First-principles data

Q: What does PBEsol give for ScInGaAl2N5 [C2221] (remark: doubtful: it relaxed to a cell whose proportions differ from the given one's by over 8%)?
A: The volume is 12 Å³/atom.